First-principles data

Within PET-MAD, in a cluster expansion on structures that the potential relaxed and DFT didn't, LuOs2Si2 (space group I4/mmm) (pair: Os Si) (remark: or higher) is found to have a disordering temperature T_dis (MLIP-CE) of 4000 K and a temperature at which the structure becomes fully disordered in a cluster expansion trained on machine-learning potential energies of 4000 K. Within PET-OMATPES, in a cluster expansion on structures that the potential relaxed and DFT didn't, cubic Fe1 Li1 Pd2 (space group Fm-3m) (pair: Fe Li) is found to have a disordering temperature T_dis (MLIP-CE) of 330 K, a temperature at which the structure becomes fully disordered in a cluster expansion trained on machine-learning potential energies of 336 K, an antisite concentration at 1000 K from a cluster expansion fitted to a machine-learned potential of 50 % and an ordering energy ΔE_ord (CE trained on ML potential energies) of 13 meV atom⁻¹. Within PET-MAD, in a cluster expansion on structures that the potential relaxed and DFT didn't, hexagonal S1 Sb3 Ti2 Zr3 (space group P6₃/mcm) (pair: Ti Zr) is found to have a disordering temperature T_dis (MLIP-CE) of 518 K, an antisite concentration at 1000 K from a cluster expansion fitted to a machine-learned potential of 35 % and an ordering energy ΔE_ord (CE trained on ML potential energies) of 20 meV atom⁻¹. Within PET-OMATPES, in a cluster expansion on structures that the potential relaxed and DFT didn't, trigonal C2 Co1 Li1 O6 (space group P-31c) (pair: Co Li) (remark: or higher) is found to have a disordering temperature T_dis (MLIP-CE) of 4000 K and a temperature at which the structure becomes fully disordered in a cluster expansion trained on machine-learning potential energies of 4000 K. Within PET-MAD, in a cluster expansion on structures that the potential relaxed and DFT didn't, Ca6MgHg2 (space group Immm) (pair: Hg Mg) is found to have a disordering temperature T_dis (MLIP-CE) of 1982 K, an antisite concentration at 1000 K from a cluster expansion fitted to a machine-learned potential of 9.1 % and an ordering energy ΔE_ord (CE trained on ML potential energies) of 37 meV atom⁻¹. cubic Mn1 Rh2 Se4 (space group Fd-3m) (pair: Mn Rh) was studied in PET-OMATPES, in a cluster expansion on structures that the potential relaxed and DFT didn't, where its disordering temperature T_dis (MLIP-CE) equals 3584 K, its antisite concentration at 1000 K from a cluster expansion fitted to a machine-learned potential equals 0.3 % and its ordering energy ΔE_ord (CE trained on ML potential energies) equals 83 meV atom⁻¹.